Simulation summary

AlN(0001) surface with three F atoms per four surface Al atoms, Cl atom (bonded to Mo; one of 2 alike) of intact adsorbed MoO2Cl2, adsorbed at a surface density of 1.00 × 10¹⁴ per cm² by r2SCAN+rVV10 (remark: the slab has an unscreened polarization field; a bond of the surface opens) -> d_Cl-Mo 2.22 angstrom, height above the topmost non-hydrogen atom of the adsorbate-free surface 2.6 angstrom